{"compound": "surplus Zn atom in BPSG with three B and two P atoms per 14 Si atoms", "system": "charge state q = 0, lowest-energy site per supercell, averaged over supercells", "method": "HSE06 on r2SCAN geometries", "remark": "not checked against measurements; the glass is a bond-switching model", "solution energy (against a free Zn atom) [eV]": -0.04}
{"compound": "non-crystalline WO3", "system": "one N2 molecule, lowest-energy interstitial site of one cell, centre 3.02 Å from the nearest pristine host atom, shortest contact with the host N···W 2.62 Å", "method": "rev-vdW-DF2 on r2SCAN+rVV10 geometries", "remark": "not checked against measurements; a learned potential made the glass; its cells are open ones, with large voids", "solution energy (from the free gas, negative if bound) [eV]": -0.33}
{"compound": "TiC", "space_group": "Fm-3m", "system": "O trapped at a vacancy of Ti, O next to 5 Ti and 2 C, host C displaced off the lattice sites, including the vacancy's formation, O taken from O2 gas, removed Ti referred to the pure element", "method": "RPBE on rescaled r2SCAN geometries", "remark": "not checked against measurements", "solution energy (without zero-point energy) [eV]": 1.19, "solution energy (with zero-point energy from r2SCAN) [eV]": 1.23}
{"compound": "single interstitial Co atom in a-MgAl2O4", "system": "q = +2 e, Fermi level in mid-gap, arithmetic mean over the global-minimum sites of the cells", "method": "DD-PBE0 on r2SCAN geometries", "remark": "not checked against measurements; a learned potential made the glass", "solution energy (against a free Co atom) [eV]": -3.26}
{"compound": "Nb", "space_group": "Im-3m, cubic", "system": "Cr at an interstitial site", "method": "optB86b-vdW on r2SCAN geometries", "remark": "not checked against measurements", "solution energy (against bulk Cr) [eV]": 3.09}
{"compound": "MoP", "space_group": "P-6m2", "system": "interstitial Au", "method": "DFT (r2SCAN)", "remark": "not checked against measurements; it pushes an atom of P off its site", "solution energy (against bulk Au) [eV]": 7.34}
{"compound": "Al2Pt", "space_group": "Fm-3m, cubic", "system": "substitutional Ni impurity at the Al site, chemical potentials bounded by the elemental phases or spontaneous vacancy formation, competing compounds not considered", "method": "optB86b-vdW on r2SCAN geometries", "remark": "not checked against measurements", "solution energy (Pt-rich, Ni from bulk Ni) [eV]": 0.07, "solution energy (Al-rich, Ni from bulk Ni) [eV]": 1.39}
{"compound": "AlNi", "space_group": "Pm-3m, cubic", "system": "I at an interstitial site, lowest-energy site, I referenced to gas-phase I2", "method": "RPBE on rescaled r2SCAN geometries", "remark": "not checked against measurements; the lowest interstitial has a host atom off its site, which may take a high barrier to reach; the small cell strains the interstitial, raising its energy", "solution energy (without zero-point energy) [eV]": 9.12, "solution energy (with zero-point energy from r2SCAN) [eV]": 9.14}
{"compound": "TaB2", "space_group": "P6/mmm, hexagonal", "system": "substitutional Ru impurity at the Ta site", "method": "DFT (r2SCAN)", "remark": "not checked against measurements; the ideal crystal is unstable in this method", "solution energy (against bulk Ru and bulk Ta) [eV]": 1.81}
{"compound": "Al3Ti", "space_group": "I4/mmm, tetragonal", "system": "substitutional Sc impurity at the Ti site", "method": "RPBE on r2SCAN geometries", "remark": "not checked against measurements", "solution energy (against bulk Sc and bulk Ti) [eV]": 0.31}
{"compound": "Ta5N6", "space_group": "P63/mcm, hexagonal", "system": "substitutional Fe impurity at the N site", "method": "RPBE on r2SCAN geometries", "remark": "not checked against measurements", "solution energy (against bulk Fe and N2) [eV]": 3.00}
{"compound": "HfC", "space_group": "Fm-3m, cubic", "system": "Cl bound to the Hf vacancy, V_Hf-trapped Cl, 5 Hf/5 C coordination, host C relaxed away from lattice sites, V_Hf formation counted, referenced to Cl2(g) and pure Hf", "method": "RPBE on rescaled r2SCAN geometries", "remark": "not checked against measurements", "solution energy (without zero-point energy) [eV]": 6.90, "solution energy (with zero-point energy from r2SCAN) [eV]": 6.94}
{"compound": "TiN", "space_group": "Fm-3m, cubic", "system": "Rh at an interstitial site", "method": "DFT (r2SCAN)", "remark": "not checked against measurements", "solution energy (against bulk Rh) [eV]": 9.43}
{"compound": "TiTaN2", "space_group": "I41/amd", "system": "Ge on Ti's site, an ordered alloy", "method": "DFT (r2SCAN)", "remark": "not checked against measurements", "solution energy (against bulk Ge and bulk Ti) [eV]": 5.60}
{"compound": "AlTiN2", "space_group": "I41/amd, tetragonal", "system": "I bound to the N vacancy, I environment Al_3Ti_3N_10, vacancy formation included, chemical potentials: I from I2 gas, removed N from the pure element", "method": "r2SCAN+rVV10 on rescaled r2SCAN geometries", "remark": "not checked against measurements; the small cell strains the trapped impurity, raising its energy", "solution energy (without zero-point energy) [eV]": 12.80, "solution energy (with zero-point energy from r2SCAN) [eV]": 12.84}
{"compound": "IrO2", "space_group": "P42/mnm", "system": "Ga on O's site, rich limits set by the pure elements or spontaneous vacancies, ignoring other compounds", "method": "RPBE on r2SCAN geometries", "remark": "not checked against measurements", "solution energy (Ir-rich, Ga from bulk Ga) [eV]": 2.85, "solution energy (O-rich, Ga from bulk Ga) [eV]": 3.77}
{"compound": "Al3Ru2", "space_group": "I4/mmm, tetragonal", "system": "substitutional Bi impurity at the Al site, most stable of the symmetry-inequivalent sites", "method": "optB86b-vdW on r2SCAN geometries", "remark": "not checked against measurements", "solution energy (against bulk Bi and bulk Al) [eV]": 2.85}
{"compound": "single interstitial Si atom in a-TaB2", "system": "relaxed from the largest voids, site-averaged", "method": "PBEsol on r2SCAN geometries", "remark": "not checked against measurements; a learned potential made the glass", "solution energy (against bulk Si) [eV]": 0.65}
{"compound": "single interstitial In atom in a-Ta50N32O18", "system": "relaxed from the largest voids, site-averaged", "method": "RPBE on r2SCAN geometries", "remark": "not checked against measurements; a learned potential made the glass", "solution energy (against bulk In) [eV]": 2.24}
{"compound": "ZrC", "space_group": "Fm-3m, cubic", "system": "substitutional Pd impurity at the Zr site", "method": "RPBE on r2SCAN geometries", "remark": "not checked against measurements", "solution energy (against bulk Pd and bulk Zr) [eV]": 5.23}
{"compound": "an extra Ga atom in amorphous Zn2SiO4", "system": "charge +3, Fermi level at mid-gap, mean over cells' lowest sites", "method": "DFT (r2SCAN)", "remark": "not checked against measurements; a learned potential made the glass", "solution energy (against bulk Ga) [eV]": -1.46, "solution energy (against a free Ga atom) [eV]": -4.30}
{"compound": "Al3Nb", "space_group": "I4/mmm, tetragonal", "system": "substitutional Cu impurity at the Al site, most stable of the symmetry-inequivalent sites", "method": "RPBE on r2SCAN geometries", "remark": "not checked against measurements", "solution energy (against bulk Cu and bulk Al) [eV]": 0.52}
{"compound": "interstitial Pd impurity in hydrogenated silicon carbonitride dielectric (amorphous SiCN:H, [H] = 39 at.%)", "system": "q = +1 e, Fermi level in mid-gap, arithmetic mean over the global-minimum sites of the cells", "method": "r2SCAN+rVV10 on r2SCAN geometries", "remark": "not checked against measurements; the glass is a bond-switching model", "solution energy (against bulk Pd) [eV]": 2.56, "solution energy (against a free Pd atom) [eV]": -1.88}
{"compound": "Mo2C", "space_group": "Pbcn, orthorhombic", "system": "substitutional K impurity at the Mo site, chemical potentials bounded by the elemental phases or spontaneous vacancy formation, competing compounds not considered", "method": "PBEsol on r2SCAN geometries", "remark": "not checked against measurements", "solution energy (Mo-rich, K from bulk K) [eV]": 6.00, "solution energy (C-rich, K from bulk K) [eV]": 5.69}